Simulation summary

gaseous AsO2(OH), name: hydroxodioxoarsenic / binary-encounter-Bethe (BEB) theory on Hartree-Fock orbitals with an ωB97M-V threshold (remark: not checked against measurements) / electron-impact total ionization cross section (TICS) at 15 eV 0.245 Å² / electron-impact total ionization cross section (TICS) at 20 eV 1.39 Å² / electron-impact total ionization cross section (TICS) at 30 eV 3.59 Å² / electron-impact total ionization cross section (TICS) at 50 eV 5.80 Å² / electron-impact total ionization cross section (TICS) at 70 eV 6.61 Å² / electron-impact total ionization cross section (TICS) at 100 eV 6.84 Å²
OH-terminated α-cristobalite SiO2(101) bearing 4.9 single Si–OH groups per square nanometer, Hf atom (bonded to 4 O, and to O of the surface) of intact adsorbed Hf(OiPr)4, surface concentration Γ = 0.61 nm⁻² / PBEsol ΔSCF on r2SCAN+rVV10 geometries (remark: not checked against measurements; at best metastable, as a reacted form is lower; less sure for a transition metal in a compound) / core-level Hf 4f7/2 binding-energy shift (relative to Hf bonded to 4 O in gaseous Hf(OiPr)4) 0.08 eV
missing oxygen atom in an amorphous InGaZnO4 network quenched at 3 K/ps, independent structural model 4 with 168 atoms / DD-PBE0 + transition-state theory with r2SCAN prefactors (remark: a learned potential made the glass; not checked against measurements) / activation energy of the defect's diffusivity at charge +2, 100 to 400 °C 2.19 eV / log10 of the diffusion prefactor in cm²/s (charge +2, 100 to 400 °C) 0.2
pristine C54-TiSi2(001), MoCl5 adsorbed on a full inhibitor layer of acetylacetone (enol) (bound by Hacac → C5H7O2* + H*; 2.6 per nm²), simulation cell cross-section 1.57 nm² / r2SCAN+rVV10 (remark: the adsorbed precursor is ionized, so this holds only at about one per cell; the slab has a lower form) / minimum Mo(molecule)–H(inhibitor) distance 3.01 angstrom / precursor Mo height relative to the top of the undisturbed layer (highest heavy atom) 1.6 angstrom / net QTAIM (Bader) charge of the adsorbed species -0.91 e
(011) surface of antipolar orthorhombic (Pbca) ZrO2, long axis a, with water at a chemical potential of -1.5 eV from a free molecule's energy at 0 K, lowest termination found / r2SCAN+rVV10 (remark: not checked against measurements) / water coverage 4.1 H2O per nm²
boron ad-atom on a single freestanding sheet of 2H-phase MoS2 / r2SCAN+rVV10 (remark: such values missed their lab check) / (2+/+) charge transition level above the VBM -0.47 eV / (2+/+) charge transition level below the CBM 2.24 eV / position of the +2/+1 defect transition level relative to E_vac -6.63 eV
Si-site-doped SiGe (F-43m) with 2.2×10²⁰ N atoms per cm³ (0.926% of that sublattice), chemically ordered alloy, periodic neutral impurities, r2SCAN lattice of the undoped host, spin-orbit coupling neglected / r2SCAN (remark: not checked against measurements) / ΔE on doping of the lowest split CBM level (minority spin) -0.002 eV / weight of the conduction band minimum (CBM) state in its lowest split level, minority spin 49 % / energy of the second-lowest minority-spin CBM-derived level relative to the undoped CBM 0.046 eV / spectral weight of the second-lowest CBM-derived level (minority spin) 44 %
AlOs (space group Pm-3m, cubic), N hopping between interstitial positions, NH3 and H2 partial pressures of 1 bar each, dilute-solution approximation, compound formation neglected / PBEsol + harmonic transition-state theory on rescaled r2SCAN geometries and vibrations (remark: not checked against measurements) / log10 permeability in atoms/(m·s) at 100 °C -23.5 / log10 permeability in atoms/(m·s) at 400 °C -2.2 / log10 permeability in atoms/(m·s) at 800 °C 7.8
surface reaction cyclo[C(CH(CH3)2)CH2CH2CH(CH3)CH2CH2](a) → cyclo[C(CH(CH3)2)CH2CH2CH(CH3)CH2CH](a) + H(a) on the Ru(10-15) facet / harmonic transition-state theory on RPBE//rev-vdW-DF2 / log₁₀ of the forward rate constant kf (s⁻¹) at 200 °C 13.0 / log₁₀ of the forward rate constant kf (s⁻¹) at 300 °C 13.1 / log₁₀ of the forward rate constant kf (s⁻¹) at 400 °C 13.1 / log10(k_rev/s⁻¹) at 300 °C, per site at unit coverages 4.3
Si42C10O64 model of amorphous silicon oxycarbide containing 9 at.% carbon and no hydrogen, reaction Si-O + NH3 → Si-NH2 + H-O of one molecule with one Si-O bond, single typical site: bond length 1.61 Å, Si under attack with 4 O neighbors, departing O with 2 Si neighbors and a bond angle of 122° / r2SCAN+rVV10 (remark: this method missed its lab check on reaction energies; the glass is a bond-switching model; other bonds change too) / Gibbs free energy of reaction at 25 °C with each gas at 1 bar 1.49 eV / Gibbs free energy of reaction at 400 °C with each gas at 1 bar 2.10 eV / Gibbs free energy of reaction at 900 °C with each gas at 1 bar 2.86 eV
amorphous Al2O3 with 7.2 OH per nm², Mo(CO)6 adsorbed on a full inhibitor layer of trichloro(propyl)silane (bound by Si(nPr)Cl3 + H* → SiC3H7Cl2* + HCl; 2.7 per nm²), 1.11 nm² cell / transition-state theory on optB88-vdW//r2SCAN+rVV10 (remark: not checked against measurements; one patch of a glass that a learned potential made; the slab has a lower form; with estimated vibrations) / Arrhenius parameter Ea of molecular desorption at 250 °C 0.85 eV / log10 k_des (k_des in s⁻¹) for desorption of the intact molecule at 150 °C 6.3 / log10 k_des (k_des in s⁻¹) for desorption of the intact molecule at 250 °C 8.3 / log10 k_des (k_des in s⁻¹) for desorption of the intact molecule at 350 °C 9.6
bimolecular gas-phase exchange MoO2F2 + Zn(C2H5)2 → MoO2(C2H5)F + Zn(C2H5)F / ωB97X-D3(BJ) / entropy change of the reaction at 298 K and 1 bar 7.3 J/(mol K) / ZPE correction to ΔH_rxn 0.1 kJ mol⁻¹
GaN (space group P63mc, hexagonal), ordered alloy formed by replacing 1 out of every 4 Ga atoms with In, B4 parent lattice, cell formula Ga3InN4, cell symmetry P3m1, total charge 0, complete (0001) planes of In, [0001] tensile test under uniaxial stress conditions / PBEsol / true stress σ at a tensile strain of 14.3% 31.1 GPa / true stress σ at a tensile strain of 15% 31.0 GPa / true stress σ at a tensile strain of 16.2% 30.3 GPa / true stress σ at a tensile strain of 17.5% 26.6 GPa
zinc-blende Ge0.5Si0.5, substitutional P impurity at the Ge site, ordered cell, defect charge +1 / PBEsol / distance between P and its 4 nearest Si neighbours 2.36 angstrom / k_stretch(P–Si) for the 4 nearest Si atoms 5.4 eV/Å²
gas-phase dissociative electron attachment e⁻ + Mo(NtBu)(OH) → Mo(NtBu) + OH⁻ / B2GP-PLYP-D3(BJ)//ωB97X-D3(BJ) (remark: not checked against measurements; a ground state's spin is unsure; spin-contaminated) / reaction threshold energy from thermochemistry at 0 K 3.38 eV
aqueous cleavage of the Si-O bond of Si(OH)3-OSO2OH (a cluster model of SiO2 in sulfuric acid) by acid hydrolysis with H3O⁺, 1 M etchant, 3 more waters treated explicitly, associative channel / ωB97M-V/SMD//B3LYP-D4 (remark: this method missed its lab check; the change with temperature is unreliable; probably too high, as the hydronium must stay beside the bond) / overall free-energy barrier ΔG‡ (80 °C, largest climb from the reactants or any earlier minimum) 44.9 kJ mol⁻¹ / log10(k_Eyring/s⁻¹) per bond at 80 °C with 1 mol/L etchant 6.2 / overall free-energy barrier ΔG‡ (160 °C, largest climb from the reactants or any earlier minimum) 62.5 kJ mol⁻¹ / log10(k_Eyring/s⁻¹) per bond at 160 °C with 1 mol/L etchant 5.4
F/NH-terminated amorphous Si3N4 (4.3 F nm⁻², 4.3 NH nm⁻²), reaction N-H* + HfCp(NMe2)3 → N-Hf(C5H5)(NMe2)2* + HNMe2 (HfCp(NMe2)3 = (cyclopentadienyl)tris(dimethylamido)hafnium), simulation cell cross-section 1.16 nm² / r2SCAN+rVV10 (remark: not checked against measurements; its edge-sharing tetrahedra may be unusually reactive; one patch of a glass that a learned potential made; the slab has a lower form) / overall reaction energy, separated reactants to separated products (annealed surface) -0.90 eV
unpassivated, adsorbate-free Ge(001) surface, 2×1, reaction SiCl2(g) → SiCl2* (addition to dangling bonds; the Si atom bridges the two sites) at the two atoms of one dimer (bare Ge and bare Ge), periodic surface cell, 2.56 nm² / r2SCAN+rVV10 / zero-point energy correction to the reaction energy from the separated reactants to the product 0.06 eV
bilayer of WSSe (S-W-Se from the bottom) on WSSe (Se-W-S from the bottom) in AbA BaB stacking, anion positions in capital letters, lowest atomic plane first / rev-vdW-DF2 (remark: not checked against measurements; sensitive to the choice of valence shells) / interlayer spacing d (between the facing atomic planes) 3.044 angstrom
the reaction Si(CH3)(CHCH2)* → SiCH3* + CH2CH* on Al-terminated θ-CuAl2(001) / harmonic transition-state theory on rev-vdW-DF2 (remark: this method missed its lab check on barriers) / log₁₀ of the forward rate constant kf (s⁻¹) at 200 °C 4.3 / log₁₀ of the forward rate constant kf (s⁻¹) at 300 °C 5.9 / log₁₀ of the forward rate constant kf (s⁻¹) at 400 °C 7.0 / log10(k_rev/s⁻¹) at 300 °C, per site at unit coverages 3.8
amorphous phase of In-Ga-Zn-O with 4:2:3 cation stoichiometry, O atom (bonded to 2 In, 1 Ga and 1 Zn; 2.93 Å from the defect) at an O vacancy holding two H (charge 0; as two H on metals; the missing O was bonded to 3 In; nearest metals In at 1.9 Å, In at 2.2 Å, In at 2.3 Å, Zn at 2.9 Å and Zn at 3.2 Å) / HSE06 on r2SCAN geometries (remark: such values missed their lab check; a learned potential made the glass) / ¹⁷O NMR quadrupolar coupling parameter C_Q 2.62 MHz
bixbyite In2O3, substitutional Sr impurity at the In site, In(S6) site, q = -1, without phonon-carrier scattering, n_def = 1e20 cm⁻³ / HSE06 (partly with r2SCAN force constants) + T-matrix and Boltzmann transport (remark: the same calculation in r2SCAN missed its lab check on dopants that give free carriers; the defect's scattering is probably a little low) / mode-averaged phonon-defect scattering rate at 0.5 THz with only the interatomic force constants (IFCs) perturbed 0.0097 ns⁻¹ / mode-averaged phonon-defect scattering rate at 1 THz with only the interatomic force constants (IFCs) perturbed 0.16 ns⁻¹ / mode-averaged phonon-defect scattering rate at 1.5 THz with only the interatomic force constants (IFCs) perturbed 2.7 ns⁻¹ / mode-averaged phonon-defect scattering rate at 2 THz with only the interatomic force constants (IFCs) perturbed 62 ns⁻¹ / mode-averaged phonon-defect scattering rate at 3 THz with only the interatomic force constants (IFCs) perturbed 38 ns⁻¹ / mode-averaged phonon-defect scattering rate at 4 THz with only the interatomic force constants (IFCs) perturbed 30 ns⁻¹
the gas-phase dissociative electron attachment e⁻ + MnOBr2 → MnOBr⁻ + Br / CCSD(T)//ωB97X-D3(BJ) (remark: not checked against measurements; some of this molecule's thresholds have a large triples correction; spin-contaminated) / reaction threshold energy from thermochemistry at 0 K -0.49 eV
glassy Ga2O3, O atom (bonded to 3 Ga; 2.42 Å from the defect) at an O vacancy holding one H (charge +1; as H on metal; the missing O was bonded to 3 Ga; nearest metals Ga at 1.8 Å, Ga at 2.0 Å, Ga at 2.9 Å, Ga at 3.0 Å and Ga at 3.4 Å) / r2SCAN (remark: such values missed their lab check; a learned potential made the glass) / ¹⁷O NMR quadrupolar coupling parameter C_Q 5.35 MHz / EFG asymmetry parameter η 0.65